## 180° ferroelectric domain wall parallel to (010) in the polar orthorhombic (Pca2_1) phase of ZrO2, with the tetragonal pattern reversed and the polar layers in register, which is locally Pbca, strained across the polar axis by 0% along a and +3% along b
GGA-PBEsol results
remark: not checked against measurements
DW energy: 8.3 mJ/m²
energy barrier for rigid translation of the entire wall by one step, O crossing the cation plane: 209.8 mJ/m²
polarization change across the domain wall, with oxygen crossing the cation plane: 135.2 μC/cm²

## 180° ferroelectric domain wall parallel to (100) in the polar orthorhombic (Pca2_1) phase of HfO2, with the tetragonal pattern reversed and the polar layers in register
GGA-PBEsol results
remark: not checked against measurements
DW energy: 274.8 mJ/m²
barrier to translate the whole wall by one step with each O remaining in its original cation tetrahedron: 935.3 mJ/m²
ΔP across the wall (O staying in its cation tetrahedron): 108.7 μC/cm²

## 180° ferroelectric domain wall parallel to (100) in the polar orthorhombic (Pca2_1) phase of Hf0.5Zr0.5O2, with the tetragonal pattern reversed and the polar layers in register, cations ordered in planes that alternate along c, at -3% biaxial strain across the polar axis
LDA on r²SCAN+rVV10 geometries results
remark: not checked against measurements
DW energy: 101.6 mJ/m²
energy barrier for rigid translation of the entire wall by one step, O crossing the cation plane: 76.6 mJ/m²